Simulation summary

1. cubic InAs [F-43m, #216], B substituting for In at the (110) antiphase boundary, with an in-plane translation away from the ideal structure, q = 0: r²SCAN Bader charge of B at the site nearest the fault plane 0.00 e, d_min(B–X) at the site nearest the fault plane, X = any neighboring atom 2.157 Å, Bader charge of B far from the fault 0.24 e, shortest interatomic distance to B at a site far from the fault 2.179 Å, relaxation volume Ω_rel in the bulk-like region distant from the fault -38.4 Å^3
2. solid Lu(C2H12B2N)3(thf) (C2H12B2N has SMILES [BH3-][N+]([BH3-])(C)C), molecular crystal, space group P21/c, 4 formula units per primitive cell: rev-vdW-DF2 d_avg(Lu–O) 2.313 Å, d_avg(Lu–B) 2.783 Å, min. intermol. H-H dist. 2.17 Å, shortest non-bonded C...H distance between molecules 2.81 Å, shortest non-bonded B...H distance between molecules 2.96 Å
3. monoclinic P21/c HfO2 with 6.25% cation-site Fe doping and 1.56% of O sites vacant for charge compensation, zero pressure, one Hf30Fe2O63 SQS: PBEsol (remark: not checked against measurements) shortest cell edge in the pseudocubic setting 5.097 Å, second-longest pseudocubic lattice parameter 5.154 Å, maximum pseudocubic lattice parameter 5.272 Å
4. amorphous In-Ga-Zn-O (In:Ga:Zn = 1:3:2), O atom (neighbours Ga at 1.79 Å (which has 4 O), Ga at 1.83 Å (3 O), Zn at 2.46 Å (5 O); 3.4 Å from the defect) at an O vacancy (charge +1; the missing O was bonded to 2 Ga and 1 Zn; nearest metals Ga at 1.8 Å, Ga at 1.9 Å, Zn at 2.7 Å, Ga at 3.5 Å and Zn at 3.6 Å): LAK on r²SCAN geometries (remark: a learned potential made the glass; this form is never the stable one in HSE06) local s spin magnetization inside the PAW sphere 0.003 electrons, on-site p spin magnetisation within the PAW radius 0.062 electrons
5. gaseous cyclo[C(CCH)CHCHCHCHCH]: PBE0-D3(BJ) molecular dipole 0.72 D, E(HOMO) -6.90 eV, calculated HOMO-LUMO gap 5.82 eV, ZPE 289.1 kJ/mol, S⦵ at 298 K 326 J/(mol K)
6. reaction CoH(PF3)4(g) + SiCl4(g) + 3/2 H2(g) → CoSi(s) + 4 PF3(g) + 4 HCl(g): r²SCAN+rVV10//rev-vdW-DF2 (remark: this method missed its lab check, putting depositions too far uphill) ΔE_el for the reaction 4.97 eV, ΔG at 200 °C with each gas at 1 bar 1.28 eV, ΔG at 300 °C with each gas at 1 bar 0.57 eV, ΔG at 400 °C with each gas at 1 bar -0.13 eV
7. SiMe3(OMe) adsorbed on β-Si3N4(0001) with 6.0 NH2 and 6.0 NH per nm², coverage 0.67 per nm², intact: ωB97M-V//r²SCAN+rVV10 (remark: not checked against measurements) adsorption energy, negative when adsorption is favourable -0.52 eV
8. a free-standing (101) film of 6 cation layers cut from tetragonal (P42/nmc) HfO2, indexed on a 3.6 × 3.6 × 5.2 Å cell, bare, doped with 1 N for O and 1 F for O per 45 Å² cell, dopants in the second cation layer: one-shot HSE06 on r²SCAN+rVV10 orbitals and geometries (remark: the same calculation in r2SCAN+rVV10 missed its lab check; includes the doped film's leaving its phase; the doped film is only metastable with the dopants in the middle) segregation energy relative to the middle of the film (negative if favorable) -1.434 eV per N
9. Mo((CH3)3CN)2(N(CH3)2)2 adsorbed on Mo(110) precovered with 9.1 H per nm², supercell area of 1.75 nm²: rev-vdW-DF2 (remark: this method missed its lab check on clean surfaces) surface binding energy of the adsorbate, E_b (negative if bound) -4.16 eV, change in adsorption energy relative to the clean surface (positive = weaker binding) 0.52 eV
10. elementary step CH2C* + * → CHC* + H* on Co(0001): rev-vdW-DF2 (remark: this method missed its lab check) forward barrier E_a,fwd, referenced to the adsorbed reactant 0.66 eV
11. monoclinic (P21/c) Hf0.5Zr0.5O2 with Al on 12.5% and Si on 6.25% of cation sites and compensating vacancies on 3.12% of O sites, zero pressure, one Hf13Zr13Al4Si2O62 SQS: PBEsol (remark: not checked against measurements) shortest cell edge in the pseudocubic setting 5.083 Å, second-longest pseudocubic lattice parameter 5.107 Å, maximum pseudocubic lattice parameter 5.308 Å
12. TS1 for Si–O bond cleavage in Si(OH)3-OSi(OH)F2 (SiO2 cluster model) by aqueous HF2⁻, 3 further explicit waters, etchant at 1 mol/L, associative path; at this point: Si-F forms: ωB97M-V/SMD//B3LYP-D4 Si(central)–O(leaving) Wiberg index 0.60, IAO net charge q(Si) of the central atom 1.91 e, q_IAO(leaving O) -1.03 e, Si-F WBO (bond being formed) 0.22
13. zincblende SiGe, v(Si) defect, an ordered alloy, charge +1, spin 1/2, about C3v symmetry, nucleus: Si with 4 Ge at 2.40 to 2.41 Å, 2.41 Å from the atom with the most spin, mean of 3 alike: r²SCAN on HSE06 geometries (remark: sensitive to the k-mesh; the isotropic part lacks core polarization) isotropic part of the ²⁹Si hyperfine tensor -12.7 MHz, A_dip(²⁹Si) (A∥ = A_iso + 2A_dip) -4.11 MHz
14. Mo(OH)* → MoO* + H* on the Si-terminated Mo5Si3(110) surface: rev-vdW-DF2 (remark: this method puts whole depositions too far uphill) reaction energy with each species adsorbed separately -0.23 eV
15. amorphous phase of YAl, generated by melt quenching: PBEsol (remark: even the perfect host changes shape in PBEsol, so it may not keep this structure; a learned potential made the glass) typical spacing between each aluminum atom and the closest other aluminum atom 2.67 Å, typical separation between each Al atom and its closest Y atom 2.97 Å, typical spacing between each yttrium atom and the closest other yttrium atom 3.37 Å
16. SiO2(101) surface in the α-cristobalite phase with a silanol number of 4.9 OH/nm² (single silanols), etch step (*O)2SnF2 + H2O(g) → (*O)SnF2(OH) + *OH (H2O breaking the Sn-O back bond; once the site has reacted with 1 HF; Sn in place of the reacting Si atom; the site also has a dative bond to *OH), cell area 1.63 nm²: rev-vdW-DF2//r²SCAN+rVV10 (remark: not checked against measurements) energy of adsorption before reaction (negative = favourable) -0.97 eV, reaction energy ΔE_r (product relative to isolated reactants) -0.26 eV
17. an O vacancy in a stack of amorphous ZrO2 between TiN(001) electrodes, 2.0 Å from the electrode's outer plane at interface 1, at a site bonded to 1 Ti + 3 Zr, 8.6×10¹³ per cm²: LAK (remark: one site in one model; not checked against measurements) formation energy with E_F at the electrode Fermi level, relative to O2 molecules 5.57 eV, scavenging energy for moving this site's O to an interstitial site inside the electrode (negative = favourable) 7.53 eV, ΔE(O at this site + existing V_N in electrode → O on the N site), negative if downhill 1.08 eV
18. Cl on the Ir site at the coincidence interface between IrAl(110) and Ta-terminated TaN(0001) in the WC structure, interfacial solute density of one atom per 1.14 nm², 9:16 surface cells in coincidence at 5.9°, TaN side strained by -0.4% and -4.2%: PBEsol (remark: not checked against measurements; an idealized interface, with no sites tried inside the TaN) ΔE_seg for the lowest-energy segregation site, bulk IrAl substitutional reference (negative = attractive) -1.82 eV
19. amorphous Ga-Zn-O with Ga:Zn = 2:1, O atom (bonded to 2 Ga and 1 Zn; 3.90 Å from the defect) at interstitial H (charge -1; as a hydroxyl; nearest metals Zn at 2.4 Å, Zn at 2.5 Å, Zn at 2.6 Å, Zn at 2.8 Å and Ga at 2.8 Å): r²SCAN (remark: such values missed their lab check; a learned potential made the glass; metals trap two of the electrons, and in HSE06 such forms are almost never as stable as charge +1; includes a lasting rearrangement of the glass) C_Q(¹⁷O) 4.96 MHz, EFG tensor asymmetry 0.82
20. SiH3OH/Mo3Si(110) (Si-terminated): RPBE//rev-vdW-DF2 (remark: the same calculation in rev-vdW-DF2 missed its lab check) surface binding energy of the adsorbate, E_b (negative if bound) -0.96 eV, formation energy relative to H2O(g), SiH4(g) and H2(g) -1.46 eV
21. hexagonal WC [P-6m2], r2SCAN structure: r²SCAN + Boltzmann transport with a constant mean free path (remark: this method missed its lab check) Hall carrier concentration n_H at 295 K (from the magnitude of the mean R_H) 0.585 ×10²² cm⁻³, μ_H(295 K) per nm of mean free path 3.80 cm2/V·s
22. amorphous Al2O3 with 7.2 OH per nm², reaction O-H* + SiH3Cl → O-SiH2Cl* + H2, 1.11 nm² cell, gas at 10 Pa: transition-state theory on rev-vdW-DF2//r²SCAN+rVV10 (remark: this method missed its lab check on sticking probabilities; a higher saddle may lie on the way; includes a surface proton's move; one patch of a glass that a learned potential made; other bonds change too; the slab has a lower form; with estimated vibrations) log10 of the net rate per site in s⁻¹ at 150 °C, ignoring competing reactions -1.9, log10 of the net rate per site in s⁻¹ at 250 °C, ignoring competing reactions -1.6, log10 of the net rate per site in s⁻¹ at 350 °C, ignoring competing reactions -1.3, log10 of the net rate per site in s⁻¹ at 450 °C, ignoring competing reactions -1.2
23. freestanding (110)-oriented rutile GeO2 (P42/mnm) film 4 cation layers thick, 2×1 slab, coverage of 4 H2O per 36 Å² on each face: r²SCAN+rVV10 (remark: not checked against measurements) mean metal–ligand bond distance ⟨d⟩ in metal layer 1 numbered from the surface and averaged over the two faces 1.890 Å, mean metal–ligand bond distance ⟨d⟩ in metal layer 2 numbered from the surface and averaged over the two faces 1.887 Å
24. gas-phase reaction Al(C2H5)2(dmap) → Al(CH3N(CH3)CHCH(CH3)O)(C2H5) + C2H6, dmap: 1-dimethylamino-2-propoxide: PBE0-D3(BJ) (remark: the same calculation in ωB97M-V missed its lab check on main-group barriers) ΔH‡_298 (single step) 239.5 kJ/mol, entropy of activation at 298 K and 1 bar for a single step 1 J/(mol K)
25. CH2C(O)CHC(CH2)O on CO-precovered Rh(111) (6.0 CO/nm²), supercell area of 1.01 nm²: optB88-vdW//rev-vdW-DF2 (remark: the same calculation in rev-vdW-DF2 missed its lab check on clean surfaces) formation energy relative to CH4(g), H2O(g) and H2(g) 4.68 eV, change in adsorption energy relative to the clean surface (positive = weaker binding) 0.29 eV
26. amorphous In-Ga-O with In:Ga = 1:2, Ga atom (bonded to 4 O; to 5 O without the defect; 1.75 Å from the defect) at an O vacancy (charge 0; the missing O was bonded to 2 In and 2 Ga; nearest metals Ga at 1.8 Å, In at 1.8 Å, Ga at 2.2 Å, In at 2.8 Å and Ga at 3.5 Å): LAK on r²SCAN geometries (remark: such values missed their lab check; a learned potential made the glass; includes a lasting rearrangement of the glass) ⁷¹Ga quadrupolar coupling constant C_Q -15.0 MHz
27. Cr on Mo's site beside a vacancy of Te in free-standing monolayer 2H-MoTe2: r²SCAN+rVV10 + SOC (remark: such values missed their lab check) (-/2-) CTL above the VBM 1.17 eV, (-/2-) CTL below the CBM -0.13 eV, (-1/-2) transition level referenced to vacuum -3.77 eV
28. amorphous InGaZnO4 of low density (4.75 g/cm³), Ga atom (bonded to 4 O; 3.24 Å from the defect) at an O vacancy (charge +2; the missing O was bonded to 1 In and 2 Zn; nearest metals In at 2.3 Å, Zn at 2.5 Å, Zn at 2.8 Å, Ga at 3.2 Å and Ga at 3.4 Å): r²SCAN (remark: such values missed their lab check; a learned potential made the glass) ⁷¹Ga quadrupolar coupling constant C_Q 22.9 MHz, EFG tensor asymmetry 0.35
29. O vacancy in the near-interface region of crystalline monoclinic HfO2(001) on amorphous SiO2, 2.5 Å into the monoclinic HfO2 from interface 1, total charge +1, reaction: H in the O vacancy → the vacancy + H on a nearby anion: HISS + transition-state theory with a kT/h prefactor (remark: one path at one site in one model; not checked against measurements) log₁₀ of the forward reaction rate (s⁻¹) including zero-point energy at 125 °C -28.4, log₁₀ of the forward reaction rate (s⁻¹) including zero-point energy at 400 °C -11.3, zero-point-corrected log10 of the reverse reaction rate in s⁻¹ at 125 °C 1.9, zero-point-corrected log10 of the reverse reaction rate in s⁻¹ at 400 °C 6.6
30. interstitial B at the Σ5 (210)[001] symmetric tilt grain boundary in CsCl-type RuAl, one solute atom per 1.19 nm²: RPBE (remark: not checked against measurements) Rice-Wang ΔW_sep per solute, no solute migration to a better surface site after cleavage (< 0 embrittling) -0.21 eV
31. amorphous In-Ga-Zn-O (In:Ga:Zn = 1:3:6), Zn atom (with a share of the trapped electrons; neighbours O at 1.95, 2.02 and 2.27 Å; nearest metal In at 2.60 Å; 3.53 Å from the defect) at interstitial H (charge -1; as a hydroxyl; nearest metals Zn at 2.4 Å, Zn at 2.5 Å, Zn at 2.6 Å, Ga at 2.6 Å and Zn at 3.0 Å): HSE06 ΔSCF on r²SCAN geometries (remark: not checked against measurements; a learned potential made the glass; metals trap two of the electrons, and in HSE06 such forms are almost never as stable as charge +1; includes a lasting rearrangement of the glass; without the cell's charged background, about 0.2 eV higher per unit of positive charge) Zn 2p chemical shift in binding energy, referenced to the average of all Zn sites in the defect-free film -0.09 eV
32. wurtzite Al0.75Sc0.25N doped with 8.33% Ga on the cation sites, (0001) growth plane, +2% biaxial strain, disorder represented by a single quasi-random Al32Sc12Ga4N48 supercell: HSE06 on r²SCAN+rVV10 geometries (remark: this method missed its lab check) calculated E_gap (counting any defect levels) 4.40 eV